Computed values

GaAlSb2 (gallium aluminum antimonide) (P3m1) by GGA-PBEsol → lowest zone-center optical phonon frequency (negative if imaginary) 41.37 cm^-1
InBNAs (P3m1) by MACE-MPA-0 (machine-learned potential) → lowest zone-center optical phonon frequency (negative if imaginary) 78.04 cm^-1